* amorphous SiO2 film surface with an areal OH density of 4.1/nm², reaction OH* + MeSO3H → O3SMe* + H2O (MeSO3H = methanesulfonic acid), surface cell area 1.45 nm², p = 10 Pa: transition-state theory on rev-vdW-DF2//r2SCAN+rVV10 (remark: not checked against measurements; one patch of a glass that a learned potential made; the slab has a lower form) E_a for desorption of the gaseous product (Arrhenius, 250 °C) 0.23 eV, decadic logarithm of the rate constant for release of the gaseous product from the surface in s⁻¹ at 250 °C 12.8
* amorphous Al2O3 film surface with an areal OH density of 7.2/nm², reaction [C2H5O]* + Hf(NMe2)4 → NMe2* + [C2H5O]Hf(NMe2)3 (Hf(NMe2)4 = tetrakis(dimethylamido)hafnium) at a full inhibitor layer of ethanol (bound by EtOH + OH* → C2H5O* + H2O; 5.4 per nm²), surface cell area 1.11 nm², p = 10 Pa: transition-state theory on optB88-vdW//r2SCAN+rVV10 (remark: not checked against measurements; in the adsorbed product the ligand only bridges to the surface; one patch of a glass that a learned potential made; the separated products may be too high; the slab has a lower form; with estimated vibrations) E_a for desorption of the gaseous product (Arrhenius, 250 °C) 1.03 eV, decadic logarithm of the rate constant for release of the gaseous product from the surface in s⁻¹ at 250 °C 11.5
* amorphous HfO2 film surface with an areal OH density of 6.7/nm², reaction [C4H4N]* + HfCl4 → Cl* + [C4H4N]HfCl3 at a full inhibitor layer of pyrrole (bound by pyrrole + OH* → C4H4N* + H2O; 3.3 per nm²), less one molecule per cell,, surface cell area 1.19 nm², p = 10 Pa: transition-state theory on rev-vdW-DF2//r2SCAN+rVV10 (remark: not checked against measurements; in the adsorbed product the ligand only bridges to the surface; one patch of a glass that a learned potential made; the separated products may be too high; with estimated vibrations) E_a for desorption of the gaseous product (Arrhenius, 250 °C) 0.72 eV, decadic logarithm of the rate constant for release of the gaseous product from the surface in s⁻¹ at 250 °C 11.5
* a-Si3N4 with 4.3 F/nm² and 4.3 NH/nm², reaction N-H* + SiMe3(NMe2) → N-SiMe3* + HNMe2 (SiMe3(NMe2) = (dimethylamino)trimethylsilane), surface cell area 1.16 nm², p = 10 Pa: transition-state theory on r2SCAN+rVV10 (remark: not checked against measurements; its edge-sharing tetrahedra may be unusually reactive; one patch of a glass that a learned potential made; the slab has a lower form) E_a for desorption of the gaseous product (Arrhenius, 250 °C) 0.34 eV, log10(A_des / s⁻¹) for the gaseous product at 250 °C 15.9, decadic logarithm of the rate constant for release of the gaseous product from the surface in s⁻¹ at 250 °C 12.6
* amorphous TiO2 film surface with an areal OH density of 4.1/nm², reaction O-H* + HfCl4 → O-HfCl3* + HCl at a full inhibitor layer of 3-hexyne (bound by hexyne + H* → C6H11*; 2.7 per nm²), surface cell area 1.46 nm², p = 10 Pa: transition-state theory on r2SCAN+rVV10 (remark: not checked against measurements; one patch of a glass that a learned potential made; the rate leaves out the wait in a deeper state, so may be far too fast; the separated products may be too high; with estimated vibrations) E_a for desorption of the gaseous product (Arrhenius, 250 °C) 0.57 eV, log10(A_des / s⁻¹) for the gaseous product at 250 °C 15.8, decadic logarithm of the rate constant for release of the gaseous product from the surface in s⁻¹ at 250 °C 10.3